First-principles data

ZnO (P63mc) with P on 2.78% of the Zn sites (1.2×10²¹ cm⁻³), periodic array of neutral dopants, at the undoped r2SCAN lattice, site symmetry m, no spin-orbit coupling by r²SCAN (remark: the same calculation in HSE06 missed its lab check; another form is close in energy, and other methods may prefer it) => calculated doping-induced band gap change between the host-like band edges 0.290 eV
Pb-substituted Si3Ge (P-4m2, 4.17% of the Si sublattice, dopant concentration 1.5×10²¹ cm⁻³), ordered alloy, periodic array of neutral dopants, site beside 2 Si and 2 Ge, at the undoped r2SCAN lattice, site symmetry mm2, no spin-orbit coupling by TASK on r2SCAN geometries (remark: the same calculation in HSE06 missed its lab check; another form is close in energy, and other methods may prefer it) => calculated doping-induced band gap change between the host-like band edges -0.093 eV
2H-MoTe2 (P63/mmc) with V on 2% of the Mo sites (2.6×10²⁰ cm⁻³), bulk layered crystal, periodic array of neutral dopants, at the undoped r2SCAN+rVV10 lattice, no spin-orbit coupling by r2SCAN on r2SCAN+rVV10 geometries (remark: the same calculation in HSE06 missed its lab check) => calculated doping-induced band gap change between the host-like band edges -0.024 eV
AlP (F-43m) with a substitutional beryllium concentration of 1.5×10²¹ cm⁻³ (6.25% of the aluminum sublattice), periodic array of neutral dopants, at the undoped r2SCAN lattice, no spin-orbit coupling by LAK on r2SCAN geometries (remark: the same calculation in HSE06 missed its lab check) => calculated doping-induced band gap change between the host-like band edges -0.019 eV
O_P-doped InAlP2 (P-4m2) at 1.56% site fraction, 3.4×10²⁰ O/cm³, ordered alloy, periodic array of neutral dopants, at the undoped r2SCAN lattice, no spin-orbit coupling by LAK on r2SCAN geometries (remark: not checked against measurements; other states lie between the host-like edges) => calculated doping-induced band gap change between the host-like band edges 0.059 eV
silicon-doped α-Ga2O3 (R-3c), 6.25% Ga-site substitution, 2.6×10²¹ cm⁻³, periodic array of neutral dopants, at the undoped r2SCAN lattice, no spin-orbit coupling by LAK on r2SCAN geometries (remark: the same calculation in HSE06 missed its lab check) => calculated doping-induced band gap change between the host-like band edges -0.137 eV
Br-doped 2H-MoTe2 (P63/mmc) with 1% of Te sites substituted (2.6×10²⁰ cm⁻³), bulk layered crystal, periodic array of neutral dopants, at the undoped r2SCAN+rVV10 lattice, site symmetry m, no spin-orbit coupling by r2SCAN on r2SCAN+rVV10 geometries (remark: not checked against measurements; another form is close in energy, and other methods may prefer it; other states lie between the host-like edges) => calculated doping-induced band gap change between the host-like band edges 0.006 eV
monoclinic β-Ga2O3 (C2/m) with 8.33% of the Ga atoms replaced by Ta (3.2×10²¹ cm⁻³), periodic array of neutral dopants, site beside 6 O, at the undoped r2SCAN lattice, site symmetry m, no spin-orbit coupling by LAK on r2SCAN geometries (remark: the same calculation in HSE06 missed its lab check; dopant states pin the Fermi level, so the carrier count is an estimate) => calculated doping-induced band gap change between the host-like band edges 0.192 eV